Computed values

Calculations on an N dangling bond (backed by two Si) (charge 0; spin moment 1 μB; 0.2 Å into the Si from the interface; nearest its centre are N at 0.0 Å, Si at 1.7 Å and Si at 1.7 Å) in a stack of nitrided SiO2 film on the Si(110) substrate with PBEsol on HSE06 geometries (remark: atoms' shifts narrowly missed their lab check; one small model of the interface; the defect has rebonded away from its first site) yield an initial-state O 1s binding-energy shift caused by the defect (one atom 2.8 Å from the defect's centre, the higher in value of 2 sorts there) of 0.26 eV, an initial-state Si 2p binding-energy shift caused by the defect (one atom 3.0 Å from the defect's centre) of -0.19 eV, an initial-state Si 2p binding-energy shift caused by the defect (one atom 3.4 Å from the defect's centre) of -0.02 eV, an initial-state Si 2p binding-energy shift caused by the defect (one atom 3.5 Å from the defect's centre) of -0.10 eV, an initial-state O 1s binding-energy shift caused by the defect (one atom 3.6 Å from the defect's centre) of 0.14 eV and an initial-state Si 2p binding-energy shift caused by the defect (one atom 3.7 Å from the defect's centre) of 0.29 eV. Calculations on MoCl5 adsorbed on a full inhibitor layer of butylphosphonic acid (bound by BuPO3H2 + OH* → PC4H10O3* + H2O; 1.4 per nm²), less one molecule per cell, on amorphous WO3 with 4.1 OH/nm² (model of the native oxide on W) (1.46 nm² surface unit cell) with r2SCAN+rVV10 (remark: not checked against measurements; one patch of a glass that a learned potential made) yield a molecular adsorption energy (negative if bound) of -1.02 eV. Calculations on Ca2Au2Pb (P4/mbm) (r2SCAN structure) with PBEsol + Boltzmann transport with a constant mean free path (remark: the same calculation in r2SCAN missed its lab check; the mean Hall coefficient's sign depends on the scattering that is assumed) yield an ordinary weak-field Hall coefficient at 295 K (negative if electron-like) (field along a) of -0.805 ×10⁻¹⁰ m³/C, an ordinary weak-field Hall coefficient at 295 K (negative if electron-like) (field along c) of 2.39 ×10⁻¹⁰ m³/C and an ordinary weak-field Hall coefficient at 295 K (negative if electron-like) (averaged over directions) of 0.260 ×10⁻¹⁰ m³/C. With r2SCAN+rVV10, we obtain for the reaction HI(g) → I(surface) + 1/2 H2(g) on copper (100) surface, bare before adsorption, with 1.0 × 10¹⁴ I atoms/cm² adsorbed (surface unit cell of 1.01 nm²) (remark: this method missed its lab check) a mean reaction energy (from zero up to this coverage) of -2.21 eV. Calculations on W substituting for Sc at the Σ5 (210)[001] symmetric tilt grain boundary in L12 Al3Sc (one solute atom per 1.12 nm²) with RPBE (remark: not checked against measurements) yield a Rice-Wang change in the work of separation per solute atom (negative if embrittling) (solute at its most stable site on either fracture surface) of -0.25 eV. With rev-vdW-DF2, we obtain for COH* dissociation to CO* + H* at the (110) surface of tungsten (remark: this method missed its lab check) an activation barrier from the adsorbed reactant of 0.99 eV. Calculations on ScRu2 (P63/mmc) ((10-10) top surface, current along [-12-10], single crystal with fully diffuse surfaces) with r2SCAN + a Boltzmann size-effect model (remark: not checked against measurements; its bulk resistivity comes from a calculation that missed its lab check) yield a square-wire resistivity at 295 K (5 nm wide) of 99.1 μΩ cm, a square-wire resistivity at 295 K (10 nm wide) of 86.1 μΩ cm and a square-wire resistivity at 295 K (20 nm wide) of 79.9 μΩ cm. With RPBE//rev-vdW-DF2, we obtain for SiClCH3* dissociation to SiCH3* + Cl* at the (0001) surface of cobalt (remark: not checked against measurements) a reaction energy (each species adsorbed separately) of -0.42 eV. With HSE06+rVV10 on r2SCAN+rVV10 geometries, we obtain for one Cd atom on free-standing monolayer h-BN with a V_B + 3 O complex (single B vacancy, 3 rim atoms replaced by O) (remark: the same calculation in r2SCAN+rVV10 missed its lab check) a binding energy (at its deepest site, against the free atom, positive if bound) of 0.17 eV, an energy relative to the free atom (at the transition state for passing through) of 4.54 eV, an energy relative to an adatom on the pristine sheet (at its deepest site) of -0.01 eV and an energy relative to an adatom on the pristine sheet (at the transition state for passing through) of 4.70 eV. Calculations on V_O in a-In-Ga-Zn-O (In:Ga:Zn = 4:1:1) (N = 174 atoms, sample 7) with DD-PBE0 (remark: a learned potential made the glass; not checked against measurements; corrected for the glass's own relaxation) yield a transition level below conduction band (+2/0, between each charge's most stable site) of -0.09 eV. Calculations on the aqueous cleavage of the Si-O bond of SiF-O at a corner of the cage Si4O6, whose other corners bear H (a cluster model of SiO2) by OH⁻ (3 further explicit waters, etchant at 1 mol/L, associative path) with ωB97M-V/SMD//B3LYP-D4 (remark: this method missed its lab check) yield an electronic energy of the reactant complex relative to the separated reactants of -21.5 kJ/mol, an electronic energy of the first transition state relative to the separated reactants (Si-O forms and H transfer) of -21.3 kJ/mol, an electronic energy of the intermediate relative to the separated reactants (adduct) of -149.3 kJ/mol, an electronic energy of the second transition state relative to the separated reactants (Si-O breaks) of -136.9 kJ/mol and an electronic energy of the product complex relative to the separated reactants of -203.7 kJ/mol. With CCSD(T)//ωB97X-D3(BJ), we obtain for dissociative electron ionisation of an isolated SnH2(NH3) molecule into SnH(NH3)⁺, atomic hydrogen and 2 outgoing electrons (remark: not checked against measurements) a thermochemical threshold energy at 0 K of 8.87 eV. Calculations on Zn on Si's site in Si2N2O (Cmc21) (charge 0, spin 1, about C1 symmetry, nucleus: N with 2 Si at 1.66 to 1.67 Å and 1 Zn at 1.92 Å, 3.03 Å from the atom with the most spin) with hybrid DFT (HSE06) yield a principal ¹⁴N hyperfine value (smallest in size) of 4.93 MHz, a principal ¹⁴N hyperfine value (middle in size) of 5.05 MHz, a principal ¹⁴N hyperfine value (largest in size) of 9.93 MHz and a core-polarization part of the isotropic ¹⁴N hyperfine coupling of -1.50 MHz. Calculations on a Se atom (bonded to 2 H, and to Co of the surface) of intact adsorbed H2Se on bare CoSi2(111), ending in a Si-Co-Si trilayer (coverage 0.91 per nm²) with RPBE ΔSCF on r2SCAN+rVV10 geometries (remark: its lab check passed, but had no case like this; its calibration, in a metal, may not carry over; at best metastable, as a reacted form is lower) yield a core-level Se 3d5/2 binding energy (from the Fermi level, calibrated to one measured line) of 55.93 eV. Calculations on a Hf atom (bonded to 4 Br, and to N of the surface) of intact adsorbed HfBr4 on β-Si3N4(0001) with 6.0 NH2 and 6.0 NH per nm² (coverage 0.67 per nm²) with r2SCAN ΔSCF on r2SCAN+rVV10 geometries (remark: not checked against measurements; less sure, as electrons probably drifted into a level that the hole pulls down; less sure for a transition metal in a compound) yield a core-level Hf 4f7/2 binding-energy shift (relative to Hf bonded to 4 Br in gaseous HfBr4) of -2.56 eV and a final-state (screening) part of the Hf 4f7/2 shift (relative to Hf bonded to 4 Br in gaseous HfBr4) of -1.05 eV. With r2SCAN + Boltzmann transport, we obtain for D019 Al3Y(0001) under a thin melt-quenched SiO2 layer (layer with 39 atoms nm⁻², mean of 2 structures, cell cross-section 137 Å²) (remark: this method missed its lab check on pure metals; a learned potential made the layer) a diffuseness 1 - p of electron scattering (share of drift momentum lost, 0 if specular) of 0.743 and an added resistivity times thickness per surface of a thick film of 44.55 μΩ cm nm. With transition-state theory on rev-vdW-DF2//r2SCAN+rVV10, we obtain for the reaction Hf(NMe2)4 → Hf(NMe2)3* + NMe2* (Hf(NMe2)4 = tetrakis(dimethylamido)hafnium) at a full inhibitor layer of pyridine (bound by pyridine → C5H4N* + ½ H2; 4.6 per nm²) on pristine Mo(110) (supercell area 1.54 nm², p_gas = 10 Pa) (remark: not checked against measurements; a higher saddle may lie on the way; with estimated vibrations) a log10 of the net rate per site in s⁻¹, ignoring competing reactions (150 °C) of -44.9, a log10 of the net rate per site in s⁻¹, ignoring competing reactions (250 °C) of -37.5 and a log10 of the net rate per site in s⁻¹, ignoring competing reactions (350 °C) of -32.5. With DFT (r2SCAN), we obtain for V_O with added S near the a-SiO2/a-InGaZnO4 interface (1.3 Å from interface 1 on the amorphous InGaZnO4 side) (remark: one site in one model; a metastable level in HSE06; the glass itself may hold the carrier; includes a wider rearrangement of the stack; the same calculation in HSE06 missed its lab check) a transition level above valence band of amorphous InGaZnO4 (+4/+3) of 1.03 eV, a transition level above valence band of amorphous InGaZnO4 (+3/+2) of 0.43 eV, a transition level above valence band of amorphous InGaZnO4 (+2/+1) of 1.48 eV and a transition level above valence band of amorphous InGaZnO4 (+1/0) of 0.32 eV. With hybrid DFT (HSE06), we obtain for silicon in an interstitial position in IGZO (R3m) (remark: the guest may have taken a host atom's site; this charge state isn't settled) a distance from the Si atom to its nearest neighbour, O (charge +4) of 1.63 Å and a distance from the Si atom to its nearest neighbour, O (charge +3) of 1.64 Å. Calculations on Mg on Hf's site next to N on O's site in monoclinic HfO2 (P21/c) (in its lowest form at each charge) with hybrid DFT (HSE06) (remark: not checked against measurements) yield a transition level above valence band (+2/+1) of 2.00 eV, a pressure coefficient of the transition level's height above the valence band (+2/+1) of -14 meV/GPa and a pressure coefficient of the transition level's depth below the conduction band (+2/+1) of 14 meV/GPa. Calculations on the band of the bend of SiH bonded to Ge and two Si (2 modes per cell) at the reacting site after the step GeH4(g) → GeH3* + H* (at the two atoms of one dimer (bare Si and bare Si)) on clean Si0.75Ge0.25(001)-2×1 (2.4 nm² supercell) with rev-vdW-DF2 (remark: the product may have lower forms) yield a harmonic wavenumber (intensity-weighted mean) of 587 cm-1. Calculations on Mo3NiB3 (Cmcm) (r2SCAN structure, axes a < b < c) with LAK yield a mean Fermi velocity of 4.42 ×10⁵ m/s. With HSE06 ΔSCF on r2SCAN geometries, we obtain for an O atom (neighbours Ga at 1.82 Å (which has 4 O), In at 2.05 Å (5 O), In at 2.22 Å (7 O); 2.52 Å from the defect) at an O vacancy holding two H (charge 0; as two H on metals; the missing O was bonded to 1 In and 2 Ga; nearest metals Ga at 1.8 Å, In at 2.2 Å, Ga at 2.5 Å, Ga at 2.9 Å and Ga at 3.5 Å) in amorphous In-Ga-O with In:Ga = 3:1 (remark: not checked against measurements; a learned potential made the glass) a core-level O 1s binding-energy shift (relative to its element's mean in the defect-free film) of -0.21 eV. Calculations on the decomposition CH2CHCH2NC* → CH2CHCHNC* + H* over Ni-terminated δ-Ni2Si(100), indexed with b < a < c with RPBE//rev-vdW-DF2 (remark: not checked against measurements) yield a reaction energy (each species adsorbed separately) of 0.46 eV.